First-principles data

According to DFT-r2SCAN, Sr$_{12}$RhAu$_{6}$ (space group R-3) has a mean Bader charge (Sr) of 1.22 e, a mean Bader charge (Rh) of -2.45 e and a mean Bader charge (Au) of -2.04 e.
At the DFT-r2SCAN level, Sc2Ir3Ge (space group R-3m) shows a mean Bader charge (Sc) of 1.64 e, a mean Bader charge (Ir) of -1.19 e and a mean Bader charge (Ge) of 0.31 e.
According to DFT-r2SCAN, Ba$_{3}$Sn (space group P6$_{3}$/m) has a mean Bader charge (Ba) of 0.82 e and a mean Bader charge (Sn) of -2.25 e.
At the DFT-r2SCAN level, VCoRuSi (space group F-43m) shows a mean Bader charge (V) of 1.14 e, a mean Bader charge (Co) of -0.16 e, a mean Bader charge (Ru) of -1.11 e and a mean Bader charge (Si) of 0.13 e.
According to r²SCAN+U, Ag$_{6}$NiF$_{8}$ (space group R-3) has a mean Bader charge (Ag) of 0.75 e, a mean Bader charge (Ni) of 1.47 e and a mean Bader charge (F) of -0.75 e.
At the DFT-r2SCAN level, Mg$_{2}$Pd$_{4}$AuSb (space group R-3m) shows a mean Bader charge (Mg) of 1.62 e, a mean Bader charge (Pd) of -0.71 e, a mean Bader charge (Au) of -0.63 e and a mean Bader charge (Sb) of 0.24 e.
At the DFT-r2SCAN level, Sr$_{2}$CePtO$_{6}$ (space group C2/m) shows a mean Bader charge (Sr) of 1.63 e, a mean Bader charge (Ce) of 2.27 e, a mean Bader charge (Pt) of 1.64 e and a mean Bader charge (O) of -1.19 e.
At the DFT-r2SCAN level, LaCuPF (space group P4/nmm) shows a mean Bader charge (La) of 1.90 e, a mean Bader charge (Cu) of 0.18 e, a mean Bader charge (P) of -1.25 e and a mean Bader charge (F) of -0.83 e.
According to DFT-r2SCAN, V$_{5}$Mo$_{2}$Cr$_{2}$ (space group P-1) has a mean Bader charge (V) of 0.33 e, a mean Bader charge (Mo) of -0.60 e and a mean Bader charge (Cr) of -0.24 e.
At the DFT-r2SCAN level, Fe3Ge2 (space group P-6m2) shows a mean Bader charge (Fe) of 0.18 e and a mean Bader charge (Ge) of -0.27 e.
At the DFT-r2SCAN level, VNi9Ge2 (space group P4/mmm) shows a mean Bader charge (V) of 1.17 e, a mean Bader charge (Ni) of -0.17 e and a mean Bader charge (Ge) of 0.18 e.
At the DFT-r2SCAN level, NbCo4Zn (space group F-43m) shows a mean Bader charge (Nb) of 1.16 e, a mean Bader charge (Co) of -0.33 e and a mean Bader charge (Zn) of 0.16 e.
According to DFT-r2SCAN, BaAuAl (space group P4/nmm) has a mean Bader charge (Ba) of 1.12 e, a mean Bader charge (Au) of -2.59 e and a mean Bader charge (Al) of 1.46 e.
At the DFT-r2SCAN level, MgInGa4 (space group F-43m) shows a mean Bader charge (Mg) of 1.51 e, a mean Bader charge (In) of 0.02 e and a mean Bader charge (Ga) of -0.38 e.
At the r²SCAN+U+rVV10 level, TlAgMn2Br8 (space group P-3) shows a mean Bader charge (Tl) of 0.77 e, a mean Bader charge (Ag) of 0.70 e, a mean Bader charge (Mn) of 1.32 e and a mean Bader charge (Br) of -0.51 e.
At the DFT-r2SCAN level, CaZn4Ga3 (space group P4/mmm) shows a mean Bader charge (Ca) of 1.40 e, a mean Bader charge (Zn) of 0.00 e and a mean Bader charge (Ga) of -0.47 e.